First-principles data

formula  space group  method  E − E_fluorite [meV atom⁻¹]
anatase HfO2  I41/amd  PBE  -60.11
ferroelectric orthorhombic ZrO2  -  SevenNet-0 (machine-learned potential)  -43.09